Relaxed structures from a DFT study of interstitial O near the interface of amorphous Al2O3 on amorphous In3GaZn2O8

They can include metastable forms and reference structures, such as a clean host or a free molecule. Learned potentials proposed many of the starting structures, and made any amorphous part.

A periodic cell (Al52Ga10In30O159Zn20, charge -2), relaxed in r2SCAN:
271
Lattice="11 0 0 0 11 0 0 0 26.1985" pbc="T T T"
O 0.41 10.133 0.205
In 8.349 3.496 0.285
O 7.565 9.428 0.252
In 2.561 3.732 0.584
O 5.615 7.104 0.626
Zn 6.918 0.175 0.83
Zn 3.604 0.356 0.772
Ga 5.766 5.206 1.048
O 9.306 5.176 0.983
O 5.981 3.152 1.132
In 3.534 7.441 1.104
In 9.428 9.145 1.116
O 1.384 7.777 1.193
O 3.881 5.195 1.404
In 0.146 6.072 1.43
Zn 0.057 2.49 1.573
O 9.191 2.267 1.708
O 3.308 9.69 1.732
O 3.3 2.051 1.906
Zn 1.369 9.751 1.969
O 1.065 4.011 2.272
O 5.847 0.101 2.449
O 9.436 7.507 2.432
O 0.864 0.846 2.548
O 8.849 10.552 2.576
O 6.564 5.597 2.748
Zn 8.489 5.711 2.671
In 5.343 2.119 2.787
O 3.961 7.261 3.172
Zn 4.105 5.166 3.404
Ga 10.341 0.147 3.478
Ga 2.338 1.589 3.47
Zn 8.851 2.744 3.528
O 0.568 6.545 3.626
O 0.24 9.483 3.633
In 4.289 9.475 3.579
O 7.155 1.97 3.95
O 9.437 4.516 4.017
Ga 10.171 7.75 4.147
O 4.709 3.516 4.181
O 6.162 8.923 4.197
In 7.265 10.712 4.181
O 3.515 0.382 4.268
In 0.638 4.456 4.308
Zn 2.32 7.139 4.288
O 10.013 1.508 4.613
In 6.419 6.879 4.551
O 2.658 5.302 4.81
O 1.752 2.602 4.895
O 8.526 7.147 5.041
O 2.927 8.738 5.22
Zn 1.163 9.519 5.394
In 6.277 2.885 5.636
O 8.791 10.174 5.636
O 6.836 5.003 5.671
O 10.819 8.137 5.913
Zn 4.262 0.521 6.047
O 6.288 0.504 5.974
In 8.947 4.987 6.076
In 3.088 3.944 6.239
O 0.113 4.896 6.288
O 5.149 6.952 6.252
In 9.166 1.057 6.506
Zn 1.151 1.634 6.548
O 4.453 2.399 6.594
O 8.094 2.957 6.739
In 8.84 8.414 6.902
O 1.097 10.696 6.882
Zn 0.356 6.605 7.082
In 3.874 8.258 7.135
Zn 5.862 5.513 7.314
O 10.573 2.144 7.463
O 4.268 10.303 7.584
O 9.34 6.424 7.667
O 2.084 2.876 7.768
O 1.758 7.789 7.873
O 4.142 4.756 8.036
In 6.416 10.773 7.987
O 7.132 8.754 8.055
Ga 0.881 9.497 8.241
O 8.35 0.569 8.406
In 3.963 2.547 8.695
O 10.139 9.154 8.818
O 5.934 1.758 8.852
In 7.773 2.809 8.86
O 6.806 4.839 8.893
In 0.322 3.053 9.145
O 4.358 8.052 9.244
Zn 8.599 5.633 9.294
O 9.402 3.886 9.737
Zn 2.202 7.517 9.832
In 3.902 10.095 9.846
O 3.228 1.045 9.93
O 1.764 9.638 9.863
In 4.754 5.228 10.021
In 6.523 8.238 10.033
In 9.229 0.112 10.238
O 6.017 10.313 10.166
O 10.875 1.292 10.272
O 1.754 3.819 10.421
O 8.462 7.252 10.416
Ga 10.11 8.113 10.417
Zn 1.508 0.458 10.682
O 4.545 3.269 10.68
O 0.459 6.933 10.652
Zn 5.912 1.532 10.825
O 7.921 1.709 10.869
O 3.131 6.319 11.025
O 5.956 6.463 11.127
Ga 2.937 2.868 11.591
O 9.779 9.561 11.591
In 1.326 5.366 11.915
In 9.081 2.989 11.998
O 3.676 9.532 11.992
Zn 7.835 6.497 12.158
O 2.062 1.394 12.299
In 4.435 7.454 12.283
O 10.776 3.975 12.485
O 6.231 8.574 12.477
O 5.267 1.251 12.584
O 7.934 4.674 12.592
Zn 5.448 10.351 12.735
O 2.845 4.173 12.88
O 9.975 1.337 13.241
Ga 9.822 9.066 13.436
O 8.621 7.652 13.532
Ga 0.788 1.485 13.596
In 2.373 9.424 13.609
O 0.522 8.414 13.76
O 3.257 7.437 13.926
Ga 5.826 2.221 14.012
O 0.773 5.732 14.029
O 5.656 4.038 14.088
O 7.684 2.517 14.179
Al 10.845 4.282 14.219
Al 7.52 4.354 14.291
Zn 3.85 4.653 14.341
O 1.301 10.975 14.526
In 6.932 8.366 14.569
O 6.202 10.332 14.55
O 0.813 2.902 14.762
Al 0.639 7.142 15.019
O 9.337 10.007 14.966
O 9.335 4.614 15.068
In 9.037 1.158 15.153
O 7.195 5.749 15.395
O 4.963 1.614 15.597
O 3.036 9.37 15.647
O 5.414 7.602 15.704
Al 3.588 7.597 15.798
Al 5.904 0.17 16.033
O 3.975 5.704 15.967
O 10.191 7.359 15.994
Al 8.814 6.193 16.117
O 1.882 6.873 16.21
Al 1.791 10.505 16.219
O 2.899 3.492 16.307
O 7.431 0.869 16.472
Al 1.181 2.629 16.521
Al 5.716 5.936 16.477
O 8.001 8.069 16.525
Al 9.652 9.129 16.55
O 10.312 2.052 16.698
Al 2.319 5.173 16.698
Al 4.475 2.841 16.84
O 1.998 1.101 16.876
O 0.363 9.7 16.985
O 5.735 4.053 17.104
O 0.591 4.309 17.073
O 5.591 9.935 17.298
Al 9.718 3.573 17.452
O 8.85 5.152 17.593
Al 7.18 9.114 17.683
O 3.863 7.733 17.81
O 8.607 10.147 17.77
O 8.078 2.819 17.96
Al 7.203 4.373 18.132
O 6.519 6.149 18.081
Al 8.03 1.007 18.188
O 2.718 10.229 18.222
O 4.266 1.905 18.321
Al 4.222 9.351 18.289
O 2.529 5.291 18.449
Al 2.566 1.083 18.676
Al 0.948 9.585 18.695
O 1.464 2.565 18.795
Al 2.776 6.942 18.925
Al 1.087 4.364 19.074
O 6.558 0.506 19.2
O 10.254 3.516 19.239
O 1.415 7.966 19.222
O 6.833 8.559 19.293
O 10.316 9.077 19.408
O 9.381 0.953 19.461
Al 10.924 1.86 19.55
O 0.056 5.748 19.544
O 0.89 0.213 19.55
Al 7.191 6.794 19.603
Al 5.139 1.507 19.85
O 7.531 4.671 19.939
Al 9.415 5.049 19.983
O 8.911 6.825 20.005
Al 10.709 7.431 19.961
O 4.583 9.361 20.148
Al 9.49 10.363 20.222
O 3.432 0.897 20.367
Al 6.416 10.003 20.383
O 3.522 6.757 20.515
O 5.883 2.841 20.892
O 1.892 4.295 20.883
O 5.999 6.42 20.905
O 8.026 10.165 21.122
O 0.489 1.9 21.292
Al 6.174 4.657 21.267
Al 4.863 7.772 21.286
Al 0.968 0.182 21.427
O 5.604 0.367 21.429
Al 3.821 10.506 21.46
Al 2.997 5.484 21.596
O 2.115 9.842 21.576
O 9.786 4.694 21.731
O 0.164 7.425 21.686
O 10.43 10.425 21.744
O 6.184 8.789 22.018
Al 1.443 3.087 22.075
Al 6.444 1.748 22.208
O 4.404 4.569 22.197
Al 1.738 8.145 22.402
Al 0.19 5.747 22.539
O 3.657 8.245 22.586
O 8.139 2.127 22.691
Al 7.632 9.468 22.678
O 7.182 4.751 22.821
O 1.972 6.304 22.767
Al 8.744 3.854 22.883
O 2.82 2.371 22.975
O 0.74 4.056 23.305
O 3.988 10.875 23.315
Al 10.524 9.999 23.433
O 1.016 0.409 23.478
Al 4.168 3.391 23.495
O 9.069 8.841 23.495
O 5.607 2.353 23.668
O 7.085 10.911 23.684
Al 2.663 0.846 23.883
O 0.803 8.802 23.889
O 10.228 5.947 24.026
O 5.056 6.388 24.111
Al 8.354 1.168 24.221
Al 6.6 5.696 24.223
Al 4.151 7.833 24.209
Al 5.411 10.707 24.359
O 9.319 3.526 24.54
Al 9.36 7.36 24.486
O 9.823 0.279 24.583
O 7.63 7.048 24.821
O 5.381 9.017 24.844
Al 0.001 4.151 24.885
O 4.039 3.38 25.275
Al 0.513 0.716 25.351
O 2.839 8.011 25.362
O 2.348 0.757 25.576
O 7.465 1.737 25.645
Al 5.697 2.548 25.587
O 6.623 4.557 25.577
Al 1.054 8.447 25.656
O 5.193 0.714 25.82
O 0.399 2.47 25.812
Al 6.581 8.134 25.812
O 10.289 7.836 25.897
O 1.092 5.046 25.982

A periodic cell (Al52Ga10In30O159Zn20, charge -2), relaxed in r2SCAN:
271
Lattice="11 0 0 0 11 0 0 0 26.1985" pbc="T T T"
O 7.566 9.425 0.244
O 0.412 10.128 0.198
In 8.358 3.502 0.263
In 2.563 3.731 0.574
O 5.61 7.097 0.597
Zn 6.918 0.176 0.821
Zn 3.604 0.356 0.764
Ga 5.767 5.204 1.035
O 9.301 5.183 0.972
O 5.982 3.159 1.119
In 3.534 7.441 1.098
In 9.429 9.136 1.11
O 1.385 7.772 1.182
O 3.881 5.192 1.399
In 0.148 6.066 1.415
Zn 0.057 2.485 1.56
O 9.188 2.276 1.699
O 3.308 9.688 1.731
O 3.299 2.047 1.907
Zn 1.367 9.747 1.966
O 1.061 4.015 2.257
O 5.85 0.107 2.44
O 9.436 7.507 2.436
O 0.862 0.849 2.547
O 8.855 10.545 2.576
O 6.564 5.601 2.735
Zn 8.493 5.705 2.666
In 5.354 2.124 2.777
O 3.954 7.257 3.166
Zn 4.106 5.157 3.4
Ga 10.345 0.142 3.48
Ga 2.34 1.581 3.477
Zn 8.847 2.736 3.523
O 0.564 6.541 3.624
O 0.249 9.481 3.642
In 4.277 9.461 3.588
O 7.155 1.964 3.958
O 9.435 4.509 4.013
O 4.711 3.506 4.178
Ga 10.172 7.748 4.154
O 6.162 8.919 4.179
In 7.263 10.709 4.183
O 3.493 0.357 4.282
In 0.637 4.449 4.3
Zn 2.314 7.128 4.286
In 6.429 6.875 4.544
O 10.002 1.498 4.617
O 2.659 5.289 4.805
O 1.745 2.592 4.904
O 8.529 7.145 5.05
O 2.922 8.711 5.24
Zn 1.168 9.517 5.409
In 6.266 2.869 5.647
O 6.838 4.991 5.661
O 8.776 10.168 5.656
O 10.816 8.136 5.927
O 6.277 0.496 5.982
Zn 4.252 0.5 6.061
In 8.945 4.974 6.078
In 3.076 3.942 6.251
O 0.11 4.893 6.279
O 5.177 6.957 6.251
In 9.166 1.057 6.518
Zn 1.152 1.634 6.581
O 4.433 2.385 6.598
O 8.084 2.953 6.755
In 8.831 8.406 6.922
O 1.079 10.687 6.905
Zn 0.35 6.596 7.083
In 3.875 8.214 7.155
Zn 5.877 5.508 7.31
O 10.566 2.158 7.476
O 4.274 10.255 7.577
O 9.338 6.411 7.679
O 2.075 2.893 7.796
O 1.751 7.76 7.907
O 4.145 4.769 8.019
In 6.416 10.762 7.995
O 7.161 8.756 8.126
Ga 0.871 9.478 8.259
O 8.349 0.566 8.415
In 3.966 2.55 8.708
O 5.94 1.773 8.856
In 7.774 2.814 8.883
O 6.798 4.853 8.908
O 10.135 9.134 8.861
In 0.309 3.062 9.171
Zn 8.589 5.642 9.311
O 4.407 8.002 9.268
O 9.388 3.893 9.778
In 3.885 10.043 9.831
O 3.236 0.994 9.865
Zn 2.149 7.48 9.873
O 1.754 9.605 9.878
In 4.742 5.27 10.008
In 6.538 8.253 10.123
In 9.248 0.104 10.235
O 5.982 10.345 10.159
O 10.893 1.279 10.269
O 1.695 3.878 10.463
O 8.46 7.231 10.48
Ga 10.093 8.115 10.479
Zn 1.54 0.462 10.673
O 4.489 3.31 10.674
Zn 5.915 1.449 10.813
O 0.435 6.939 10.771
O 7.924 1.69 10.882
O 3.109 6.307 11.041
O 5.98 6.412 11.211
Ga 2.901 2.941 11.611
O 9.804 9.582 11.631
In 1.236 5.364 12.031
O 3.586 9.489 12.006
In 9.088 2.922 12.064
Zn 7.858 6.441 12.231
O 2.086 1.422 12.273
In 4.43 7.431 12.287
O 6.162 8.662 12.411
O 5.154 1.308 12.549
O 10.839 3.814 12.583
Zn 5.269 10.396 12.743
O 8.124 4.676 12.793
O 2.806 4.218 12.937
O 10.001 1.273 13.269
O 8.553 7.745 13.527
Ga 9.793 9.121 13.485
Ga 0.826 1.425 13.582
In 2.272 9.241 13.605
O 3.206 7.292 13.896
O 0.407 8.323 13.914
Ga 5.775 2.248 13.968
O 7.619 2.388 14.084
O 5.723 4.079 14.205
O 0.486 5.668 14.173
Al 10.839 4.073 14.343
Zn 3.901 4.715 14.313
Al 7.64 4.236 14.443
In 6.888 8.476 14.52
O 6.074 10.381 14.525
O 1.325 10.886 14.471
O 0.906 2.757 14.829
O 9.341 10.065 15.021
In 9.081 1.247 15.197
Al 0.43 7.062 15.201
O 9.345 3.868 15.296
O 7.383 5.685 15.502
O 5.417 7.489 15.535
O 5.006 1.692 15.615
O 3.041 9.283 15.616
Al 3.569 7.529 15.767
Al 5.874 0.216 16.022
O 3.969 5.679 15.99
O 1.844 6.828 16.205
Al 1.826 10.46 16.163
O 2.931 3.47 16.344
O 10.044 7.393 16.262
Al 5.747 5.89 16.394
O 7.46 0.745 16.5
O 7.87 8.306 16.536
Al 1.266 2.548 16.602
Al 9.668 9.236 16.61
Al 2.3 5.129 16.681
Al 8.464 6.547 16.674
O 2.136 1.025 16.835
O 10.423 1.905 16.864
Al 4.502 2.879 16.874
O 0.607 4.285 16.983
O 0.404 9.704 16.973
Al 9.773 3.587 17.223
O 5.734 4.137 17.202
O 5.532 9.976 17.276
O 8.959 5.147 17.704
Al 7.163 9.366 17.742
O 8.109 2.815 17.84
O 3.922 7.677 17.789
O 6.804 6.277 17.897
O 8.707 10.2 17.926
Al 7.281 4.351 18.117
Al 8.086 1.044 18.207
O 2.749 10.176 18.248
O 4.322 1.898 18.322
Al 4.238 9.303 18.294
O 2.531 5.259 18.429
Al 2.616 1.039 18.649
O 1.516 2.546 18.684
Al 0.995 9.572 18.68
Al 2.796 6.905 18.895
Al 1.093 4.338 19.06
O 6.59 0.468 19.184
O 10.31 3.518 19.157
O 1.451 7.944 19.188
O 6.82 8.597 19.267
Al 10.932 1.856 19.432
O 10.38 9.081 19.415
O 0.904 0.219 19.482
O 9.363 1.014 19.53
O 0.104 5.75 19.536
Al 7.219 6.846 19.575
Al 5.166 1.485 19.848
Al 9.447 5.04 19.848
O 7.511 4.68 19.887
O 8.94 6.841 19.915
Al 10.751 7.43 19.934
O 4.59 9.34 20.158
Al 9.481 10.365 20.167
O 3.452 0.88 20.348
Al 6.416 9.989 20.415
O 3.531 6.739 20.496
O 1.919 4.26 20.846
O 6.001 6.425 20.822
O 5.909 2.829 20.874
O 8.039 10.133 21.111
O 0.524 1.9 21.205
Al 6.179 4.656 21.231
Al 4.859 7.761 21.279
Al 0.958 0.184 21.356
O 5.618 0.363 21.419
Al 3.809 10.49 21.449
O 2.102 9.842 21.546
Al 2.995 5.465 21.567
O 9.77 4.707 21.652
O 0.158 7.433 21.666
O 10.428 10.437 21.709
Al 1.442 3.069 22.041
O 6.197 8.768 22.017
Al 6.46 1.746 22.202
O 4.417 4.565 22.168
Al 1.729 8.137 22.384
Al 0.167 5.741 22.485
O 3.647 8.245 22.57
O 8.148 2.134 22.676
O 1.96 6.285 22.726
Al 7.646 9.464 22.676
Al 8.759 3.868 22.838
O 7.188 4.764 22.783
O 2.821 2.375 22.962
O 0.711 4.04 23.256
O 3.986 10.874 23.296
Al 10.539 10.016 23.399
O 1.009 0.417 23.461
Al 4.173 3.391 23.475
O 9.085 8.847 23.486
O 5.61 2.353 23.652
O 7.088 10.917 23.667
Al 2.657 0.845 23.863
O 0.81 8.805 23.873
O 10.219 5.945 23.982
O 5.069 6.4 24.061
Al 8.364 1.179 24.206
Al 6.609 5.697 24.197
Al 4.154 7.838 24.194
Al 5.412 10.715 24.345
O 9.317 3.533 24.511
Al 9.369 7.362 24.466
O 9.825 0.28 24.569
O 7.636 7.051 24.803
O 5.383 9.023 24.829
Al 0.005 4.14 24.852
Al 0.513 0.711 25.337
O 4.041 3.387 25.257
O 2.842 8.003 25.349
O 2.35 0.753 25.56
O 7.469 1.741 25.631
Al 5.702 2.556 25.572
O 6.621 4.555 25.551
Al 1.055 8.446 25.643
O 5.194 0.719 25.807
O 0.392 2.465 25.796
Al 6.584 8.134 25.795
O 10.294 7.825 25.886
O 1.09 5.036 25.956

A periodic cell (Al52Ga10In30O159Zn20, charge -1, net moment 1 μB), relaxed in r2SCAN:
271
Lattice="11 0 0 0 11 0 0 0 26.1985" pbc="T T T"
O 7.555 9.485 0.241
O 0.353 10.082 0.216
In 8.264 3.54 0.382
In 2.562 3.755 0.634
O 5.571 7.177 0.643
Zn 6.945 0.243 0.817
Zn 3.613 0.343 0.78
O 9.238 5.201 1.025
O 5.978 3.204 1.146
Ga 5.746 5.282 1.051
In 3.488 7.465 1.104
In 9.408 9.119 1.078
O 1.332 7.745 1.165
O 3.864 5.229 1.413
In 0.1 6.048 1.413
Zn 0.051 2.449 1.624
O 9.185 2.263 1.717
O 3.28 9.681 1.747
O 3.294 2.045 1.915
Zn 1.345 9.719 1.969
O 1.046 4.006 2.264
O 5.851 0.123 2.43
O 9.441 7.515 2.421
O 0.861 0.814 2.558
O 8.852 10.53 2.573
Zn 8.465 5.742 2.728
In 5.344 2.133 2.787
O 6.532 5.634 2.764
O 3.926 7.265 3.175
Zn 4.118 5.186 3.419
Ga 10.331 0.111 3.494
Ga 2.339 1.557 3.475
Zn 8.858 2.73 3.545
O 0.557 6.529 3.625
O 0.246 9.459 3.644
In 4.268 9.452 3.592
O 7.155 1.969 3.957
O 9.434 4.506 4.023
Ga 10.176 7.751 4.142
O 4.708 3.524 4.192
O 6.147 8.922 4.199
In 7.257 10.703 4.16
O 3.513 0.359 4.281
In 0.64 4.45 4.312
Zn 2.3 7.128 4.301
O 10.024 1.492 4.617
In 6.412 6.886 4.58
O 2.654 5.293 4.821
O 1.751 2.589 4.885
O 8.528 7.133 5.027
O 2.932 8.713 5.245
Zn 1.171 9.499 5.398
In 6.284 2.874 5.644
O 8.797 10.151 5.612
O 6.836 4.994 5.686
O 10.822 8.116 5.92
O 6.303 0.483 5.984
Zn 4.277 0.498 6.051
In 8.947 4.974 6.075
In 3.102 3.917 6.225
O 0.109 4.859 6.301
O 5.161 6.946 6.284
In 9.149 1.035 6.492
Zn 1.15 1.608 6.528
O 4.466 2.378 6.596
O 8.107 2.945 6.75
In 8.839 8.402 6.898
O 1.122 10.671 6.883
Zn 0.362 6.577 7.076
In 3.873 8.24 7.16
Zn 5.859 5.488 7.33
O 10.583 2.043 7.5
O 4.263 10.29 7.603
O 2.09 2.85 7.749
O 9.341 6.409 7.661
O 1.765 7.759 7.879
In 6.408 10.748 8.003
O 4.149 4.727 8.056
O 7.152 8.738 8.091
Ga 0.885 9.464 8.227
O 8.343 0.548 8.393
In 3.969 2.532 8.694
O 10.139 9.124 8.807
O 5.933 1.728 8.869
In 7.771 2.769 8.867
O 6.805 4.812 8.918
In 0.339 3.015 9.128
Zn 8.609 5.593 9.265
O 4.364 8.037 9.278
O 9.411 3.848 9.74
Zn 2.21 7.486 9.833
In 3.893 10.101 9.849
O 1.758 9.635 9.851
O 3.201 1.064 9.97
In 4.792 5.188 10.046
In 6.53 8.217 10.073
In 9.229 0.053 10.194
O 6.007 10.299 10.179
O 10.819 1.318 10.368
O 1.778 3.725 10.422
O 8.458 7.177 10.427
Ga 10.109 8.039 10.383
O 0.47 6.873 10.631
Zn 1.458 0.427 10.682
O 4.594 3.225 10.686
Zn 5.927 1.566 10.878
O 7.926 1.653 10.887
O 3.145 6.27 11.014
O 5.97 6.423 11.209
O 9.785 9.507 11.542
Ga 2.982 2.744 11.572
In 9.194 2.891 11.94
In 1.376 5.28 11.889
O 3.655 9.517 11.973
Zn 7.865 6.29 12.136
O 2.08 1.288 12.32
In 4.399 7.434 12.281
O 6.179 8.626 12.443
O 10.787 3.969 12.516
O 5.229 1.238 12.644
O 7.949 4.484 12.688
Zn 5.408 10.364 12.704
O 2.893 4.075 12.841
O 10.022 1.335 13.306
Ga 9.843 8.956 13.349
O 8.614 7.562 13.425
Ga 0.839 1.447 13.631
In 2.379 9.465 13.601
O 0.561 8.37 13.681
O 3.204 7.474 13.907
O 0.88 5.644 14.011
Ga 5.874 1.938 14.196
O 5.612 3.771 14.238
Al 7.408 4.133 14.332
Al 10.923 4.218 14.254
O 7.696 2.345 14.422
Zn 3.801 4.394 14.407
In 6.942 8.45 14.415
O 6.303 10.457 14.585
O 1.318 10.95 14.588
O 0.928 2.867 14.78
Al 0.767 7.089 14.915
O 9.419 9.904 14.899
In 9.179 1.057 15.241
O 9.486 4.467 15.28
O 7.21 5.54 15.412
O 5.449 7.587 15.586
O 3.133 9.392 15.635
Al 3.613 7.607 15.747
O 5.226 1.527 15.944
O 3.991 5.712 15.878
O 10.276 7.249 15.851
Al 8.835 6.156 16.011
Al 6.15 0.016 16.239
O 1.924 6.905 16.199
O 7.953 7.886 16.169
O 3.007 3.494 16.3
Al 1.904 10.505 16.258
Al 5.711 5.95 16.396
Al 9.877 8.941 16.366
Al 1.258 2.633 16.561
O 7.782 0.472 16.734
O 10.401 2.072 16.733
Al 2.374 5.201 16.678
O 2.092 1.114 16.885
Al 4.559 2.882 16.962
O 0.673 4.356 17.006
O 0.435 9.684 16.956
Al 9.774 3.712 17.214
O 5.681 4.25 17.282
O 5.715 9.701 17.353
O 8.875 5.276 17.61
Al 7.04 8.392 17.66
O 8.765 9.051 17.73
O 8.028 2.945 17.772
O 3.881 7.715 17.805
O 6.612 6.535 17.974
Al 7.254 4.512 18.087
O 2.756 10.247 18.218
Al 7.92 1.278 18.297
Al 4.242 9.331 18.297
O 2.562 5.311 18.436
O 4.232 2.039 18.461
Al 2.576 1.124 18.703
O 1.463 2.615 18.725
Al 0.953 9.631 18.689
Al 2.759 6.966 18.924
Al 1.098 4.407 19.035
O 10.217 3.551 19.096
O 6.49 0.627 19.173
O 1.391 8.003 19.187
O 9.341 0.921 19.328
Al 10.897 1.904 19.425
O 6.826 8.551 19.428
O 0.885 0.273 19.488
O 0.068 5.801 19.456
O 10.317 9.177 19.453
Al 7.206 6.801 19.758
O 7.456 4.806 19.862
Al 9.444 5.081 19.874
Al 10.695 7.475 19.932
Al 5.088 1.585 19.968
O 8.937 6.851 20.04
O 4.556 9.4 20.15
Al 6.386 10.054 20.346
Al 9.466 10.427 20.282
O 3.353 0.941 20.43
O 3.475 6.806 20.535
O 1.849 4.342 20.881
O 5.919 2.876 20.973
O 5.945 6.436 20.965
O 7.974 10.294 21.122
O 0.451 1.953 21.2
Al 6.129 4.671 21.33
Al 4.841 7.825 21.305
Al 0.97 0.248 21.391
O 5.569 0.419 21.406
O 2.069 9.865 21.544
Al 3.787 10.524 21.473
O 9.816 4.668 21.592
Al 2.949 5.528 21.618
O 0.145 7.464 21.652
O 10.413 10.524 21.746
Al 1.369 3.125 22.055
O 6.148 8.86 22.054
O 4.358 4.603 22.214
Al 6.501 1.73 22.302
Al 1.695 8.18 22.392
Al 0.101 5.775 22.495
O 3.609 8.293 22.589
O 8.167 2.3 22.693
Al 7.569 9.614 22.693
O 7.18 4.857 22.842
O 1.889 6.317 22.79
Al 8.821 4.098 22.949
O 2.748 2.438 23.005
O 0.615 4.056 23.308
O 3.969 10.934 23.299
Al 10.48 10.066 23.424
O 0.997 0.46 23.451
Al 4.127 3.425 23.513
O 9.006 8.943 23.479
O 7.036 0.112 23.614
O 5.577 2.413 23.693
O 9.825 5.91 23.762
Al 2.636 0.882 23.88
O 0.75 8.844 23.868
O 4.991 6.446 24.122
Al 6.546 5.778 24.234
Al 4.119 7.913 24.215
Al 8.505 1.487 24.262
Al 9.248 7.407 24.405
Al 5.396 10.804 24.352
O 9.823 0.346 24.597
O 9.33 3.384 24.599
O 7.544 7.143 24.829
O 5.345 9.109 24.848
Al 0.059 3.874 24.947
O 3.995 3.403 25.299
Al 0.525 0.634 25.373
O 2.795 8.044 25.356
O 2.346 0.638 25.565
Al 5.669 2.589 25.595
O 6.592 4.634 25.589
Al 1.005 8.425 25.627
O 7.446 1.802 25.667
O 5.175 0.771 25.834
O 10.253 7.776 25.807
Al 6.527 8.219 25.829
O 0.46 2.363 25.867
O 1.008 4.976 25.956
